[RPBE//r2SCAN+rVV10] gaseous AlF2(NMe2) (remark: only r2SCAN+rVV10 has a lab check's verdict): energy change on forming the dimer from two monomers, per dimer = -2.22 eV